DFT results

Compound & Space group & Case & Functional & Remark & Result \\
\hline
TiN(111) slab capped by a complete layer of NH in place of the next N plane & - & O atom (bonded to Ti of the surface; accepting an H bond from O) of reacted H2O2 (split into O (on Ti) and H2O (with no bond to the surface)), adsorbed at an areal density of 1.08/nm² & r2SCAN ΔSCF on r2SCAN+rVV10 geometries & its lab check passed, but had no case like this; an idealized termination; other products may be lower & binding energy of the O 1s photoemission line (zero at the Fermi level, calibrated using one measured line) 529.37 eV \\
the aqueous cleavage of the Ti-N bond of Ti(OH)3-NHTi(OH)3 (a cluster model of the oxidised surface of a nitride of Ti) by H2SO4 & - & 3 further explicit waters, etchant at 1 mol/L, its parts already together, a path on which the metal first binds the new group & ωB97M-V/SMD//B3LYP-D4 & this method missed its lab check; includes the metal's uptake of water; the metal may hold too few waters; forms with a further bridge, which can be much lower, were left out & Gibbs energy ΔG of the post-reactive complex relative to the reactants at infinite separation (25 °C) -155.1 kJ/mol \\
GaAlSb$_2$ & P-4m2 & Ca atom occupying a Ga lattice site, alloy with an ordered atomic arrangement & DD-RSH-CAM & spin-orbit coupling matters here, and is left out; may be too deep; this method missed its lab check & acceptor ionization energy (−1/0) 0.09 eV; (−1/0) CTL below the CBM 1.07 eV \\
clean rutile TiO$_2$(110) slab & - & ordered monolayer of the alcohol C10H5F17O (R-OH → RO* + H*, R = 1H,1H,2H,2H-perfluorodecyl, H* on a surface anion), packing density 3.49 molecules/nm², 2 per supercell & rev-vdW-DF2 & not checked against measurements; sensitive to the slab's thickness; protons moved, so the layer isn't quite the equation's product & ΔE$_{rxn}$ per molecule (vs uncoated surface + gas, negative if favourable) -1.85 eV; reaction energy per unit area relative to the uncoated surface and gas-phase molecules (negative = favorable) -6.5 eV/nm² \\